the reaction MoO2Br2* → MoO2Br* + Br* on Si-terminated Mo3Si(110) precovered with 3.7 N(CH3)2 per nm², 1.35 nm² cell by r2SCAN+rVV10//rev-vdW-DF2 (remark: the same calculation in rev-vdW-DF2 missed its lab check on clean surfaces' barriers; the layer rearranges into a higher form than its reference, and a lower one may exist; the barrier may be too high, as the path starts above the reactants' lowest state; the search may have missed a lower arrangement of the layer) -> barrier height from the adsorbed reactant to the transition state 0.97 eV